Simulation summary

| Compound | Functional | Remark | Result |
|---|---|---|---|
| PtBi/α-Ga₂O₃ (0001) Schottky junction | r2SCAN with HSE06 band edges | this method failed its lab check | electron barrier 1.59 eV; hole barrier 3.04 eV |
| Hf2Ga3 on 3C-SiC(110) | r2SCAN with HSE06 band edges | this method failed its lab check | electron barrier 0.48 eV; hole barrier 1.74 eV |
| SrSi/ZnO (0001) Schottky junction | r2SCAN | - | interface energy -3.17 J/m² |
| junction between Ba₀.₅Pb₀.₅TiO₃ and KSbO₃ (substrate: SrTiO₃(001)) | a dielectric-dependent hybrid + SOC | - | hole barrier from the first layer into the second 1.523 eV; calculated first layer's gap 2.465 eV; calculated second layer's gap 1.436 eV |
| hexagonal Be (101̄0) on C49 ZrSi₂ (021) | r2SCAN+rVV10 | - | work of separation 2.30 J/m²; shortest distance across 2.11 Å; contact potential -0.32 eV |
| WC-type MoP (0001) on trigonal SnS₂ (0001) | r2SCAN+rVV10 | - | shortest distance across 2.21 Å; interface dipole -1.29 eV |
| P-3m1 NiTe2(0001) on I4/mmm Sr2TiO4(001) | r2SCAN+rVV10 with HSE06 band edges | this method failed a lab check: a barrier's change between two metals on one substrate | electron barrier 2.22 eV; hole barrier 1.31 eV |
| fcc Pt (110)/cubic CuBr (110) interface | r2SCAN+rVV10 with HSE06 band edges | this method failed a lab check: a barrier's change between two metals on one substrate | electron barrier 1.22 eV; hole barrier 0.96 eV |